Computed values

[r²SCAN+U] CuCoB2O5 [P21/c]: calculated smallest direct gap = 1.66 eV
[r²SCAN+rVV10] CuCr2S3Br(01-12) [R-3m]: E_surf = 0.80 J m-2